Computed values

At the r2SCAN+D3(BJ)-ATM level, tin monocarbide (space group #136) ([001] axis strained uniaxially by +1%) (remark: without LO-TO splitting) shows a maximum zone-center phonon frequency (no LO-TO splitting) of 695 cm-1.
According to hybrid DFT (HSE06), SrCaBr<sub>2</sub> (space group #166) (remark: without LO-TO splitting) has a maximum zone-center phonon frequency (no LO-TO splitting) of 150 cm-1.
According to DFT (PBEsol), Ni2AuIn3 (space group Cmmm) has a compression modulus of 112 GPa.
According to hybrid DFT (HSE06), boron monoselenide (space group #186) has a density of states N(E) averaged over approximately E<sub>F</sub> ± 0.2 eV of 0.258 states/eV per atom and an average Fermi velocity of 9.041 10⁵ m/s.
According to vdW-DF3-opt1, NaCdP (space group P63/mmc) has an elastic modulus C<sub>33</sub> of 23.97 GPa, an elastic modulus C<sub>44</sub> of 15.76 GPa, a Voigt-Reuss-Hill Poisson ratio ν<sub>VRH</sub> of 0.269, a longitudinal wave velocity of the polycrystalline aggregate of 3.879 km s⁻¹, a transverse wave speed c<sub>T</sub> in a polycrystalline solid of 2.181 km s⁻¹ and a Debye characteristic temperature from elastic data of 257.2 K.
According to r2SCAN+rVV10, TiHf<sub>3</sub>S<sub>5</sub>Se<sub>3</sub> (space group #156) (remark: without LO-TO splitting) has a maximum zone-center phonon frequency (no LO-TO splitting) of 334 cm-1.
At the hybrid DFT (HSE06) level, AuAgCl6 (space group R-3) (remark: without LO-TO splitting) shows a maximum zone-center phonon frequency (no LO-TO splitting) of 328 cm-1.
At the MACE-MPA-0 (machine-learned potential) level, Ba<sub>2</sub>PdH<sub>4</sub> (space group #139) shows a lowest optical phonon frequency at Γ (imaginary shown as negative) of 59.43 cm-1.
According to DFT (PBEsol), NbTiCN (space group #160) (P = 7.5 GPa) has a density of states N(E) averaged over approximately E<sub>F</sub> ± 0.2 eV of 0.329 states/eV per atom and an average Fermi velocity of 6.606 10⁵ m/s.
According to rVV10, uzonite (tetraarsenic pentasulfide) (P = 4 GPa) has a lowest optical phonon frequency at Γ (imaginary shown as negative) of 32.23 cm-1.
At the PET-OMAD-S (machine-learned potential) level, Y2HfAs3 (space group P-3m1) shows a compression modulus of 96 GPa.
At the DFT-LDA level, MoSiC<sub>2</sub> (space group #31) (remark: doubtful: it includes the strain energy of another functional's geometry) shows an enthalpy of formation of 0.33 eV atom⁻¹.